First-principles data

| Formula | Space group | System | Functional | Formation energy [eV/atom] |
|---|---|---|---|---|
| Ni3SiH | Pm-3m | - | DFT-r2SCAN | -0.30 |
| Y4As2Se3 | C2/m | - | r2SCAN+rVV10 | -2.03 |
| PmP2O6Br | P43212 | - | r2SCAN+rVV10 | -2.65 |
| neodymium titanium antimonide NdTi5Sb | R3m | non-spin-polarized | DFT-r2SCAN | -0.11 |
| strontium cobalt manganese nitride SrCoMnN2 | Cc | - | DFT-r2SCAN | -0.56 |
| copper iron sulfide Cu2FeS3 | Imm2 | - | DFT-r2SCAN | -0.44 |
| Sc4As2S3 | C2/m | - | r2SCAN+rVV10 | -1.93 |
| titanium ruthenium boride TiRu3B2 | Pnma | - | DFT-r2SCAN | -0.52 |
| Hf4Pd intermetallic | I4/mmm | - | DFT-PBEsol | -0.28 |
| chromium niobium oxide CrNbO5 | P-1 | - | r2SCAN+U+rVV10 | -2.28 |
| NaZnIn3Bi4 intermetallic | P-43m | - | r2SCAN+rVV10 | -0.10 |
| Te4SO4 | P-1 | non-spin-polarized | r2SCAN+rVV10 | -0.71 |
| iron iridium silicide FeIrSi | Pnma | - | DFT-r2SCAN | -0.44 |
| NiMnHTeO6 | P21 | - | r2SCAN+U | -1.40 |
| Sc2SnO4 | Immm | - | r2SCAN+rVV10 | -3.03 |
| Nb7B2 | I4/mmm | - | DFT-r2SCAN | -0.13 |